Computed values

PET-MAD-S 1.6 (machine-learned potential) run on ZrSnTe in P4/nmm, neutral zirconium interstitial (Zr_i), relative to the pure elements, supercell of 24 atoms finished: defect formation enthalpy ΔHf = 3.50 eV
DFT (PBEsol) run on SrCu2Sb2 in P4/nmm, neutral Cu vacancy (5-fold site), 30-atom cell, from the pure elements finished: defect formation enthalpy ΔHf = 0.26 eV
DFT (LDA) run on Al2Cu in P-3m1, neutral N interstitial, 27-atom cell, Cu-rich (remark: doubtful: it includes the strain energy of another functional's geometry) finished: defect formation enthalpy ΔHf = -0.42 eV
DFT (PBEsol) run on Ga4As3P in P-43m, neutral arsenic vacancy (VAs), relative to the pure elements, supercell of 32 atoms finished: defect formation enthalpy ΔHf = 3.26 eV